With r2SCAN's bands fitted to HSE06's (without spin-orbit coupling), we obtain for LiRhSeS in P3m1 (temperature: 300, bands: hse06, carriers: holes, doping: 19) a HSE06 energy gap Eg of the underlying band structure of 1.68 eV.